DFT results

| formula | symmetry | theory | Y 4d partial density of states at the Fermi level per eV per Y atom | C 2p partial density of states at the Fermi level per eV per C atom | Te 5s partial density of states at the Fermi level per eV per Te atom | Te 5p partial density of states at the Fermi level per eV per Te atom |
|---|---|---|---|---|---|---|
| Y2C2Te | C2/c | DFT-r2SCAN | 0.27 | 0.17 | 0.004 | 0.076 |